Simulation summary

- D022 VPd3, Ag_Pd defect (site 1 of 2), 1 in 24: EV93 (remark: doubtful) M_tot per cell 6.484 μ_B
- KYRuH6 (F-43m, #216), neutral v_Y defect, 72-atom cell: PBEsol M_tot per cell 3 μ_B, highest spin moment of any atom 0.297 μ_B